DFT results

Calculations on the elementary step CCC* → C2* + C* on CoAl(110) with mixed Al/Co termination with optB88-vdW//rev-vdW-DF2 (remark: not checked against measurements; the program warned about an electronic state) yield a reaction energy (each species adsorbed separately) of 0.05 eV.

With RPBE//rev-vdW-DF2, we obtain for the reaction AlCl2F* → AlClF* + Cl* on Al/Ni-terminated NiAl(110) (remark: this method puts whole depositions too far uphill) a reaction energy (each species adsorbed separately) of 0.37 eV.

Calculations on the reaction Si-CH3 + HCl → Si-Cl + CH4 of one molecule with one Si-CH3 bond in organosilica glass (SiCOH) with Si:CH3 = 3:1 (model composition Si30C10O55H30) (at one 1.83 Å bond picked as typical, with the attacked Si bonded to 3 O and 1 C, and the leaving C to 3 H and 1 Si at angles of 109°, 111° and 112° to the bond) with rev-vdW-DF2 on r2SCAN+rVV10 geometries (remark: the same calculation in r2SCAN+rVV10 missed its lab check on reaction energies; the glass is a bond-switching model) yield a reaction energy (from the free gas and the empty glass, with the by-product removed to the gas, negative if favourable) of -0.94 eV.

With optB88-vdW//r2SCAN+rVV10, we obtain for the reaction Hf(NMe2)4 → C8H23HfN4* + H* (by C-H scission; Hf(NMe2)4 = tetrakis(dimethylamido)hafnium) at a full inhibitor layer of aniline (bound by aniline → C6H6N* + ½ H2; 2.0 per nm²) on bare Co(0001) (1.47 nm² cell) (remark: not checked against measurements; the inhibitors move aside, over an unknown barrier) a reaction energy (from the separated reactants to the adsorbed products) of -0.74 eV.

With optB88-vdW//r2SCAN+rVV10, we obtain for the reaction imidazole → N2C3H3* + H* (by N-H scission) on Mo(110) (clean surface) (1.12 nm² cell) (remark: not checked against measurements) a reaction energy (from the separated reactants to the adsorbed products, with the surface annealed) of -2.62 eV.

With r2SCAN+rVV10//rev-vdW-DF2, we obtain for the decomposition of a surface-bound C6 chain to 2 CCC adsorbates on silicon-terminated NiSi2(111) (chain-C6: a chain of bare carbon atoms) (remark: not checked against measurements; the surface itself rearranges) a reaction energy (each species adsorbed separately) of 1.22 eV.

Calculations on the reaction O-GaMe2* → O-Ga(CH2)* + CH4 (hydrogen transfer between ligands; following O-H* + GaMe3 → O-GaMe2* + CH4; the grafted Ga is bonded to one O and one OH of the surface) on alpha-cristobalite SiO2 (101) surface, single silanol coverage 4.9 /nm² (1.63 nm² cell) with rev-vdW-DF2//r2SCAN+rVV10 (remark: not checked against measurements; other bonds change too) yield a reaction energy (to the separated products) of -0.31 eV, a reaction energy (to the adsorbed products, before desorption) of -0.44 eV and a desorption energy of the gaseous product of 0.13 eV.

Calculations on the elementary step CCHCHCHCO* → CCHCHCHC* + O* on O-covered Rh(111) with 7.9 preadsorbed O atoms per nm² (1.01 nm² cell) with rev-vdW-DF2 (remark: not checked against measurements; the layer rearranges into a higher form than its reference, and a lower one may exist; the search may have missed a lower arrangement of the layer) yield a reaction energy (each species adsorbed separately) of 0.71 eV.